At the DFT (PBEsol) level, tetragonal SrCaTe2 [#123] shows a volumetric mass density of 4.715 g cm⁻³, a mean NN distance of 3.230 Å, a mean nearest-neighbour (NN) distance of strontium for a coordination number of 6 of 3.230 Å and a mean nearest-neighbour (NN) distance of calcium for a coordination number of 6 of 3.230 Å.